DFT results

O-transfer channel of the gas-phase RhCl3 + N2O reaction leading to RhOCl3 + N2
functional: transition-state theory with Eckart tunneling on PW6B95-D3(BJ)//ωB97X-D3(BJ)
remark: the same calculation in ωB97M-V missed its lab check on rates; a ground state's spin is unsure
log10 of the rate constant in cm³ molecule⁻¹ s⁻¹ (100 °C, high-pressure limit): -27.9
log10 of the rate constant in cm³ molecule⁻¹ s⁻¹ (200 °C, high-pressure limit): -24.7
log10 of the rate constant in cm³ molecule⁻¹ s⁻¹ (300 °C, high-pressure limit): -22.5
log10 of the rate constant in cm³ molecule⁻¹ s⁻¹ (400 °C, high-pressure limit): -21.0

the gas-phase protolysis MoO2Br2 + HCl → MoO2BrCl + HBr
functional: transition-state theory with Eckart tunneling on ωB97M-V//ωB97X-D3(BJ)
remark: this method missed its lab check on rates
log10 of the rate constant in cm³ molecule⁻¹ s⁻¹ (100 °C, high-pressure limit): -22.0
log10 of the rate constant in cm³ molecule⁻¹ s⁻¹ (200 °C, high-pressure limit): -20.1
log10 of the rate constant in cm³ molecule⁻¹ s⁻¹ (300 °C, high-pressure limit): -18.9
log10 of the rate constant in cm³ molecule⁻¹ s⁻¹ (400 °C, high-pressure limit): -18.0

vapor-phase conversion of BCl3 and AlH3 into BHCl2 and AlH2Cl by exchange of ligands
functional: transition-state theory with Eckart tunneling on ωB97M-V//ωB97X-D3(BJ)
remark: not checked against measurements; in ωB97M-V at 300 °C it's limited by collisions, so only an upper bound; overstated, as the saddle lies below the reactants; a second search found a slower path, over a saddle
log10 of the rate constant in cm³ molecule⁻¹ s⁻¹ (100 °C, high-pressure limit): -9.3
log10 of the rate constant in cm³ molecule⁻¹ s⁻¹ (200 °C, high-pressure limit): -9.3
log10 of the rate constant in cm³ molecule⁻¹ s⁻¹ (300 °C, high-pressure limit): -9.3
log10 of the rate constant in cm³ molecule⁻¹ s⁻¹ (400 °C, high-pressure limit): -9.2

MoOCl4 + CH3 → MoOCl3 + CH3Cl (abstraction, gas phase)
functional: transition-state theory with Eckart tunneling on PW6B95-D3(BJ)//ωB97X-D3(BJ)
remark: not checked against measurements; overstated, as the saddle lies below the reactants
log10 of the rate constant in cm³ molecule⁻¹ s⁻¹ (100 °C, high-pressure limit): -9.9
log10 of the rate constant in cm³ molecule⁻¹ s⁻¹ (200 °C, high-pressure limit): -10.2
log10 of the rate constant in cm³ molecule⁻¹ s⁻¹ (300 °C, high-pressure limit): -10.4
log10 of the rate constant in cm³ molecule⁻¹ s⁻¹ (400 °C, high-pressure limit): -10.5

gas-phase reaction SiCl3(CH2CH2CH3) + Si(O)(OSiH3)3 → SiCl3(CHCH2CH3) + Si(OH)(OSiH3)3, second reactant: a molecular model of a non-bridging oxygen, which is an Si-O radical; surface modeled: silica
functional: transition-state theory with Eckart tunneling on PW6B95-D3(BJ)//ωB97X-D3(BJ)
remark: not checked against measurements; overstated, as the saddle lies below the reactants
log10 of the rate constant in cm³ molecule⁻¹ s⁻¹ (100 °C, high-pressure limit): -13.2
log10 of the rate constant in cm³ molecule⁻¹ s⁻¹ (200 °C, high-pressure limit): -14.1
log10 of the rate constant in cm³ molecule⁻¹ s⁻¹ (300 °C, high-pressure limit): -14.6
log10 of the rate constant in cm³ molecule⁻¹ s⁻¹ (400 °C, high-pressure limit): -15.0

the gas-phase reaction HfCpCl3 + SiF(OH)(OSiH3)2 → Hf(OSiF(OSiH3)2)Cl3 + CpH, second reactant: a molecular model of a silanol beside a fluoride; surface modeled: silica
functional: transition-state theory with Eckart tunneling on PW6B95-D3(BJ)//ωB97X-D3(BJ)
remark: not checked against measurements; another of the model's groups binds in the highest saddle, which may lie too low
log10 of the rate constant in cm³ molecule⁻¹ s⁻¹ (100 °C, high-pressure limit): -25.6
log10 of the rate constant in cm³ molecule⁻¹ s⁻¹ (200 °C, high-pressure limit): -24.1
log10 of the rate constant in cm³ molecule⁻¹ s⁻¹ (300 °C, high-pressure limit): -23.1
log10 of the rate constant in cm³ molecule⁻¹ s⁻¹ (400 °C, high-pressure limit): -22.3

gas-phase addition of NH3 to RuO4 to form RuO2(NH2O)(OH)
functional: transition-state theory with Eckart tunneling on ωB97M-V//ωB97X-D3(BJ)
remark: not checked against measurements; part of the path wasn't followed, so the barrier may be higher; may be far slower at low pressure
log10 of the rate constant in cm³ molecule⁻¹ s⁻¹ (100 °C, high-pressure limit): -23.9
log10 of the rate constant in cm³ molecule⁻¹ s⁻¹ (200 °C, high-pressure limit): -21.5
log10 of the rate constant in cm³ molecule⁻¹ s⁻¹ (300 °C, high-pressure limit): -20.0
log10 of the rate constant in cm³ molecule⁻¹ s⁻¹ (400 °C, high-pressure limit): -18.8

protolytic elimination of CH4 from AlH(CH3)2 + HCl to form AlH(CH3)Cl in the gas phase
functional: transition-state theory with Eckart tunneling on ωB97M-V//ωB97X-D3(BJ)
remark: this method missed its lab check on rates
log10 of the rate constant in cm³ molecule⁻¹ s⁻¹ (100 °C, high-pressure limit): -13.5
log10 of the rate constant in cm³ molecule⁻¹ s⁻¹ (200 °C, high-pressure limit): -13.4
log10 of the rate constant in cm³ molecule⁻¹ s⁻¹ (300 °C, high-pressure limit): -13.3
log10 of the rate constant in cm³ molecule⁻¹ s⁻¹ (400 °C, high-pressure limit): -13.1

gas-phase reaction SiCl3(CH2CH2CH3) + SiH(OSiH3)3 → SiHCl2(CH2CH2CH3) + SiCl(OSiH3)3, second reactant: a molecular model of a hydride; surface modeled: silica
functional: transition-state theory with Eckart tunneling on PBE0-D3(BJ)//ωB97X-D3(BJ)
remark: not checked against measurements
log10 of the rate constant in cm³ molecule⁻¹ s⁻¹ (100 °C, high-pressure limit): -39.1
log10 of the rate constant in cm³ molecule⁻¹ s⁻¹ (200 °C, high-pressure limit): -34.3
log10 of the rate constant in cm³ molecule⁻¹ s⁻¹ (300 °C, high-pressure limit): -31.1
log10 of the rate constant in cm³ molecule⁻¹ s⁻¹ (400 °C, high-pressure limit): -28.9

the gas-phase ligand exchange NbCl5 + AlH(CH3)2 → NbHCl4 + Al(CH3)2Cl
functional: transition-state theory with Eckart tunneling on PBE0-D3(BJ)//ωB97X-D3(BJ)
remark: not checked against measurements; in ωB97M-V at 300 °C it's limited by collisions, so only an upper bound; overstated, as the saddle lies below the reactants
log10 of the rate constant in cm³ molecule⁻¹ s⁻¹ (100 °C, high-pressure limit): -9.5
log10 of the rate constant in cm³ molecule⁻¹ s⁻¹ (200 °C, high-pressure limit): -9.4
log10 of the rate constant in cm³ molecule⁻¹ s⁻¹ (300 °C, high-pressure limit): -9.4
log10 of the rate constant in cm³ molecule⁻¹ s⁻¹ (400 °C, high-pressure limit): -9.4

the gas-phase addition MoOCl4 + SiH2Cl2 → Mo(SiH2ClO)Cl5
functional: transition-state theory with Eckart tunneling on r²SCAN-D4//ωB97X-D3(BJ)
remark: not checked against measurements; may be far slower at low pressure
log10 of the rate constant in cm³ molecule⁻¹ s⁻¹ (100 °C, high-pressure limit): -28.5
log10 of the rate constant in cm³ molecule⁻¹ s⁻¹ (200 °C, high-pressure limit): -25.7
log10 of the rate constant in cm³ molecule⁻¹ s⁻¹ (300 °C, high-pressure limit): -23.9
log10 of the rate constant in cm³ molecule⁻¹ s⁻¹ (400 °C, high-pressure limit): -22.5

protolysis reaction WCl5(g) + CH3CH(CH3)OH(g) → W(CH3CH(CH3)O)Cl4(g) + HCl(g)
functional: transition-state theory with Eckart tunneling on PW6B95-D3(BJ)//ωB97X-D3(BJ)
remark: the same calculation in ωB97M-V missed its lab check on rates; overstated, as the saddle lies below the reactants; strong spin-orbit coupling is left out
log10 of the rate constant in cm³ molecule⁻¹ s⁻¹ (100 °C, high-pressure limit): -13.5
log10 of the rate constant in cm³ molecule⁻¹ s⁻¹ (200 °C, high-pressure limit): -13.9
log10 of the rate constant in cm³ molecule⁻¹ s⁻¹ (300 °C, high-pressure limit): -14.1
log10 of the rate constant in cm³ molecule⁻¹ s⁻¹ (400 °C, high-pressure limit): -14.2

homogeneous gas reaction SiH2Cl2 + H → SiH2Cl + HCl (abstraction by H)
functional: transition-state theory with Eckart tunneling on PBE0-D3(BJ)//ωB97X-D3(BJ)
remark: part of the path wasn't followed, so the barrier may be higher
log10 of the rate constant in cm³ molecule⁻¹ s⁻¹ (100 °C, high-pressure limit): -16.4
log10 of the rate constant in cm³ molecule⁻¹ s⁻¹ (200 °C, high-pressure limit): -15.1
log10 of the rate constant in cm³ molecule⁻¹ s⁻¹ (300 °C, high-pressure limit): -14.2
log10 of the rate constant in cm³ molecule⁻¹ s⁻¹ (400 °C, high-pressure limit): -13.6

gas-phase reaction MoF6 + C6H5OH → Mo(OC6H5)F5 + HF, second reactant: a molecular model of a phenolic hydroxyl; surface modeled: an oxidised carbon mask, or a resist
functional: transition-state theory with Eckart tunneling on r²SCAN-D4//ωB97X-D3(BJ)
remark: not checked against measurements
log10 of the rate constant in cm³ molecule⁻¹ s⁻¹ (100 °C, high-pressure limit): -21.2
log10 of the rate constant in cm³ molecule⁻¹ s⁻¹ (200 °C, high-pressure limit): -19.9
log10 of the rate constant in cm³ molecule⁻¹ s⁻¹ (300 °C, high-pressure limit): -19.1
log10 of the rate constant in cm³ molecule⁻¹ s⁻¹ (400 °C, high-pressure limit): -18.5

gas-phase protolysis Pt(CH3)2(cod) + HI → Pt(CH3)(cod)I + CH4, cod: 1,5-cyclooctadiene
functional: transition-state theory with Eckart tunneling on r²SCAN-D4//ωB97X-D3(BJ)
remark: the same calculation in ωB97M-V missed its lab check on rates
log10 of the rate constant in cm³ molecule⁻¹ s⁻¹ (100 °C, high-pressure limit): -15.2
log10 of the rate constant in cm³ molecule⁻¹ s⁻¹ (200 °C, high-pressure limit): -15.0
log10 of the rate constant in cm³ molecule⁻¹ s⁻¹ (300 °C, high-pressure limit): -14.8
log10 of the rate constant in cm³ molecule⁻¹ s⁻¹ (400 °C, high-pressure limit): -14.7

gas-phase reaction MoO2Br2 + SiF(OSiH3)3 → MoO(OSi(OSiH3)3)Br2F, second reactant: a molecular model of a fluoride; surface modeled: silica
functional: transition-state theory with Eckart tunneling on PBE0-D3(BJ)//ωB97X-D3(BJ)
remark: not checked against measurements; part of the path wasn't followed, so the barrier may be higher
log10 of the rate constant in cm³ molecule⁻¹ s⁻¹ (100 °C, high-pressure limit): -28.7
log10 of the rate constant in cm³ molecule⁻¹ s⁻¹ (200 °C, high-pressure limit): -26.2
log10 of the rate constant in cm³ molecule⁻¹ s⁻¹ (300 °C, high-pressure limit): -24.5
log10 of the rate constant in cm³ molecule⁻¹ s⁻¹ (400 °C, high-pressure limit): -23.3

gas-phase reaction Ru(C2H5)Cp(CO)2 + SiH(NH2)3 → RuH(C2H5)(CO)2 + Si(NH2)3(cyclo[CHCHCHCHCH]), second reactant: a molecular model of a hydride on nitride; surface modeled: silicon nitride
functional: transition-state theory with Eckart tunneling on r²SCAN-D4//ωB97X-D3(BJ)
remark: not checked against measurements; another of the model's groups binds in the highest saddle, which may lie too low
log10 of the rate constant in cm³ molecule⁻¹ s⁻¹ (100 °C, high-pressure limit): -36.7
log10 of the rate constant in cm³ molecule⁻¹ s⁻¹ (200 °C, high-pressure limit): -32.5
log10 of the rate constant in cm³ molecule⁻¹ s⁻¹ (300 °C, high-pressure limit): -29.8
log10 of the rate constant in cm³ molecule⁻¹ s⁻¹ (400 °C, high-pressure limit): -27.8

gas-phase reaction HN(CH3)2 + Si(OCH3)(OSiH3)3 → CH3OH + Si(OSiH3)3(N(CH3)2), second reactant: a molecular model of a methoxy group; surface modeled: silica
functional: transition-state theory with Eckart tunneling on r²SCAN-D4//ωB97X-D3(BJ)
remark: not checked against measurements
log10 of the rate constant in cm³ molecule⁻¹ s⁻¹ (100 °C, high-pressure limit): -30.5
log10 of the rate constant in cm³ molecule⁻¹ s⁻¹ (200 °C, high-pressure limit): -27.7
log10 of the rate constant in cm³ molecule⁻¹ s⁻¹ (300 °C, high-pressure limit): -25.8
log10 of the rate constant in cm³ molecule⁻¹ s⁻¹ (400 °C, high-pressure limit): -24.4

protolytic elimination of HCl from SiH2Cl2 + H2O2 to form SiH2ClOOH in the gas phase
functional: transition-state theory with Eckart tunneling on ωB97M-V//ωB97X-D3(BJ)
remark: this method missed its lab check on rates; part of the path wasn't followed, so the barrier may be higher
log10 of the rate constant in cm³ molecule⁻¹ s⁻¹ (100 °C, high-pressure limit): -23.8
log10 of the rate constant in cm³ molecule⁻¹ s⁻¹ (200 °C, high-pressure limit): -21.7
log10 of the rate constant in cm³ molecule⁻¹ s⁻¹ (300 °C, high-pressure limit): -20.3
log10 of the rate constant in cm³ molecule⁻¹ s⁻¹ (400 °C, high-pressure limit): -19.3

gas-phase ligand exchange Rh(acac)(cod) + BH3 → RhH(cod) + BH2OC(CH3)(CHC(CH3)(O)), acac: acetylacetonate, cod: 1,5-cyclooctadiene
functional: transition-state theory with Eckart tunneling on PBE0-D3(BJ)//ωB97X-D3(BJ)
remark: not checked against measurements; a lower saddle may exist; overstated, as the saddle lies below the reactants
log10 of the rate constant in cm³ molecule⁻¹ s⁻¹ (100 °C, high-pressure limit): -11.9
log10 of the rate constant in cm³ molecule⁻¹ s⁻¹ (200 °C, high-pressure limit): -12.3
log10 of the rate constant in cm³ molecule⁻¹ s⁻¹ (300 °C, high-pressure limit): -12.5
log10 of the rate constant in cm³ molecule⁻¹ s⁻¹ (400 °C, high-pressure limit): -12.6

the gas-phase reaction HN(CH3)2 + Si(OH)(OSiH3)3 → H2O + Si(OSiH3)3(N(CH3)2), second reactant: a molecular model of a lone silanol; surface modeled: silica
functional: transition-state theory with Eckart tunneling on PBE0-D3(BJ)//ωB97X-D3(BJ)
remark: not checked against measurements
log10 of the rate constant in cm³ molecule⁻¹ s⁻¹ (100 °C, high-pressure limit): -30.4
log10 of the rate constant in cm³ molecule⁻¹ s⁻¹ (200 °C, high-pressure limit): -27.6
log10 of the rate constant in cm³ molecule⁻¹ s⁻¹ (300 °C, high-pressure limit): -25.7
log10 of the rate constant in cm³ molecule⁻¹ s⁻¹ (400 °C, high-pressure limit): -24.3

vapor-phase conversion of InCl3 and SiH2Cl2 into InHCl2 and SiHCl3 by exchange of ligands
functional: transition-state theory with Eckart tunneling on PBE0-D3(BJ)//ωB97X-D3(BJ)
remark: not checked against measurements
log10 of the rate constant in cm³ molecule⁻¹ s⁻¹ (100 °C, high-pressure limit): -23.2
log10 of the rate constant in cm³ molecule⁻¹ s⁻¹ (200 °C, high-pressure limit): -21.4
log10 of the rate constant in cm³ molecule⁻¹ s⁻¹ (300 °C, high-pressure limit): -20.2
log10 of the rate constant in cm³ molecule⁻¹ s⁻¹ (400 °C, high-pressure limit): -19.4

gas-phase ligand exchange Ir(MeCp)(cod) + Al(CH3)3 → Ir(CH3)(cod) + Al(MeCp)(CH3)2, cod: 1,5-cyclooctadiene
functional: transition-state theory with Eckart tunneling on r²SCAN-D4//ωB97X-D3(BJ)
remark: not checked against measurements; in ωB97M-V at 300 °C it's limited by the products' separation, so only an upper bound; part of the path wasn't followed, so the barrier may be higher
log10 of the rate constant in cm³ molecule⁻¹ s⁻¹ (100 °C, high-pressure limit): -30.9
log10 of the rate constant in cm³ molecule⁻¹ s⁻¹ (200 °C, high-pressure limit): -26.1
log10 of the rate constant in cm³ molecule⁻¹ s⁻¹ (300 °C, high-pressure limit): -22.9
log10 of the rate constant in cm³ molecule⁻¹ s⁻¹ (400 °C, high-pressure limit): -20.7

gas-phase reaction MoOF4 + SiH(NH2)3 → MoH(OSi(NH2)3)F4, second reactant: a molecular model of a hydride on nitride; surface modeled: silicon nitride
functional: transition-state theory with Eckart tunneling on ωB97M-V//ωB97X-D3(BJ)
remark: not checked against measurements; another of the model's groups binds in the highest saddle, which may lie too low
log10 of the rate constant in cm³ molecule⁻¹ s⁻¹ (100 °C, high-pressure limit): -26.0
log10 of the rate constant in cm³ molecule⁻¹ s⁻¹ (200 °C, high-pressure limit): -23.9
log10 of the rate constant in cm³ molecule⁻¹ s⁻¹ (300 °C, high-pressure limit): -22.5
log10 of the rate constant in cm³ molecule⁻¹ s⁻¹ (400 °C, high-pressure limit): -21.5